First-principles data

tetragonal Pt8B3C (space group #123) / PBEsol / volume per atom: 12.7 A^3/atom
trigonal Pt2CdB (space group #164) / r2SCAN (remark: doubtful: it relaxed to a cell whose proportions differ from the given one's by over 8%) / volume per atom: 14.9 A^3/atom
tetragonal W2Al3 (space group #83) / LAK / volume per atom: 15.3 A^3/atom
ZrTe2Se (space group P21/m) / r2SCAN+D3(BJ)-ATM / volume per atom: 27.8 A^3/atom
tetragonal Rb2Sc2F4Br3Cl (space group #107), -4.5% (001) biaxial strain / MACE-MPA-0 (machine-learned potential) / volume per atom: 24.0 A^3/atom
monoclinic Cs2Cd2SSe2 (space group #12) / optB88-vdW / volume per atom: 33.7 A^3/atom
trigonal LaScN2 (space group #156) / r2SCAN / volume per atom: 14.8 A^3/atom
rhombohedral Sn7STe6 (space group #166) / PBEsol / volume per atom: 29.9 A^3/atom